Simulation summary

Calculations on the vacancy–aluminum complex (VO–AlY) in bixbyite O3Y2 (q = -2, point group C1) with r2SCAN yield an average distance between the defect Al atom and 2 neighboring O atoms of 1.830 angstrom and a total spin magnetic moment of 0 μB.